Calculated properties

ZrIrFe in Imma | GGA-PBEsol | volume: 15.2 Å³/atom
K$_5$PdAgO$_2$ in P4/mmm | r²SCAN | volume: 29.0 Å³/atom